crystal & symmetry & theory & remark & E$_{form}$ [eV per atom] \\
\hline
Al$_{2}$PBi & P3m1, trigonal & optB88-vdW & doubtful: it includes the strain energy of another functional's geometry & -0.3 \\
Zn$_{2}$CrMnF$_{10}$ & P2$_{1}$/c, monoclinic & PBE+U & - & -2.7 \\